Computed values

Au_Ga in alpha-GaN (charge 0, spin 1, about Cs symmetry, nucleus: N with 3 Ga at 1.93 to 1.95 Å and 1 Au at 2.20 Å, 2.2 Å from the atom with the most spin, mean of 2 alike) was studied in PBEsol on HSE06 geometries (remark: the ground state is unsure), where its isotropic ¹⁴N hfcc equals 13.5 MHz, its nitrogen-14 anisotropic hyperfine parameter (A∥ − a)/2 equals 7.97 MHz, its CQ(¹⁴N) equals 2.15 MHz and its spin density integrated over the atom's Voronoi cell equals 0.352 electrons.
Within PBEsol on HSE06 geometries, the Be_Al-H_i associate in wurtzite AlN (charge -1, spin 1/2, about Cs symmetry, nucleus: N with 4 Al at 1.87 to 1.92 Å and 1 H at 2.14 Å, 2.14 Å from the atom with the most spin) (remark: this charge is never the stable one) is found to have an isotropic ¹⁴N hfcc of 9.68 MHz, a nitrogen-14 anisotropic hyperfine parameter (A∥ − a)/2 of 2.87 MHz, a CQ(¹⁴N) of 0.16 MHz and a spin density integrated over the atom's Voronoi cell of 0.053 electrons.